We ran rev-vdW-DF2 on the reaction IrCl(CO)3* + B* → Ir(CO)3* + BCl* on Ir(111) precovered with 21.3 B per nm² (in-plane cell area 1.03 nm²) (remark: this method missed its lab check on clean surfaces' barriers; the surface itself rearranges; an adsorbed state may be short-lived; the search may have missed a lower arrangement of the layer) and found that its ΔE‡ from the separately adsorbed reactants is 1.02 eV.

When the reaction Rh(MeCp)(chd)* + O* → Rh(cyclo[C(CH2)CHCHCHCH])(chd)* + OH* on Rh(111) precovered with 7.6 O per nm² (1.57 nm² cell, chd: 1,3-cyclohexadiene) is calculated with RPBE//rev-vdW-DF2 (remark: includes a transfer of charge that depends on the cell, and is probably overstated; the layer has a lower arrangement that the search missed; the layer rearranges into a higher form than its reference, and a lower one may exist; the search may have missed a lower arrangement of the layer), the ΔE‡ from the separately adsorbed reactants is 1.60 eV.

When the reaction MoCp2Cl2* + Zn* → MoCp2Cl* + ZnCl* on Mo(110) is calculated with r²SCAN+rVV10//rev-vdW-DF2 (remark: the same calculation in rev-vdW-DF2 missed its lab check; the barrier may be far too high, as the path may not begin at the reactant's lowest pose; DFT didn't follow the whole path), the ΔE‡ from the separately adsorbed reactants is 1.80 eV.